{"formula": "ZrRu2Sn", "sg": "#123", "case": "Zr_Ru^{0} center, 32-atom simulation cell", "xc": "r²SCAN+rVV10", "remark": "doubtful: the moment doesn't fit the electron count, so bands are partly filled on this k-mesh", "net spin moment of the cell [μB]": 1.037, "largest spin moment on one atom [μB]": 0.500}
{"formula": "Sr3CaFe4O12", "sg": "#123", "case": "Ru_Fe center, substituted fraction x = 1/8", "xc": "r²SCAN+rVV10", "remark": "doubtful", "net spin moment of the cell [μB]": 31.27}
{"formula": "MgZrGe2O7", "sg": "C2", "case": "neutral H interstitial, 33-atom cell", "xc": "rev-vdW-DF2", "net spin moment of the cell [μB]": 1, "largest spin moment on one atom [μB]": 0.302}
{"formula": "AlNbO4", "sg": "#216", "case": "F_O center, substituted fraction x = 1/16", "xc": "r²SCAN", "net spin moment of the cell [μB]": 1}
{"formula": "SrZrGe2O7", "sg": "#5", "case": "Al_Ge center, substituted fraction x = 1/6", "xc": "r²SCAN+D3(BJ)", "net spin moment of the cell [μB]": 1, "largest spin moment on one atom [μB]": 0.660}
{"formula": "K2UO4", "sg": "#139", "case": "vanadium on the U site, substituted fraction x = 1/5", "xc": "PBEsol", "net spin moment of the cell [μB]": 1, "largest spin moment on one atom [μB]": 0.104}
{"formula": "AgH3NBr", "sg": "#11", "case": "Hg_Ag center, substituted fraction x = 1/8", "xc": "PBEsol", "net spin moment of the cell [μB]": 1, "largest spin moment on one atom [μB]": 0.205}
{"formula": "PbClBr", "sg": "#62", "case": "Bi_Pb center, substituted fraction x = 1/8", "xc": "r²SCAN+rVV10", "remark": "doubtful: it relaxed to a cell whose proportions differ from the given one's by over 8%", "net spin moment of the cell [μB]": 1, "largest spin moment on one atom [μB]": 0.404}
{"formula": "In2Al3N5", "sg": "#5", "case": "Mg_Al center (site 1 of 2), substituted fraction x = 1/9", "xc": "PBEsol", "net spin moment of the cell [μB]": 1, "largest spin moment on one atom [μB]": 0.133}
{"formula": "spinel Ni2GeO4", "case": "P_O center, substituted fraction x = 1/32", "xc": "LDA", "net spin moment of the cell [μB]": 29, "largest spin moment on one atom [μB]": 1.516}
{"formula": "InGa2AlP4", "sg": "#82", "case": "V_Al^{0} center, 40-atom simulation cell", "xc": "GAM", "net spin moment of the cell [μB]": 3.002, "largest spin moment on one atom [μB]": 0.282}
{"formula": "AlOCl", "case": "neutral Al vacancy in a sheet, 24-atom cell", "xc": "PBEsol", "remark": "doubtful", "net spin moment of the cell [μB]": 3}
{"formula": "Pb6S5Te", "sg": "#164", "case": "V_Pb^{0} center (site 2 of 3), 36-atom simulation cell", "xc": "MVS", "remark": "doubtful", "net spin moment of the cell [μB]": 0.256, "largest spin moment on one atom [μB]": 0.008}
{"formula": "CdHgTe2", "sg": "#156", "case": "Au_Hg center (site 2 of 2), substituted fraction x = 1/8", "xc": "HSE06", "remark": "doubtful", "net spin moment of the cell [μB]": 0.000, "largest spin moment on one atom [μB]": 0.000}
{"formula": "Bi2Se3O10", "sg": "#15", "case": "As_O center (site 4 of 5), substituted fraction x = 1/20", "xc": "PBEsol", "net spin moment of the cell [μB]": 1}
{"formula": "SnGe11Si2", "sg": "#8", "case": "V_Si^{0} center (site 1 of 2), 42-atom simulation cell", "xc": "r²SCAN", "net spin moment of the cell [μB]": 0.000, "largest spin moment on one atom [μB]": 0.000}